First-principles data

## Mg5ZnO6 (space group P31m), at 20 GPa
HSE06@PBE results
calculated band-gap energy: 4.5 eV

## SnSi5N8 (space group R-3m)
PBEsol results
calculated band-gap energy: 2.4 eV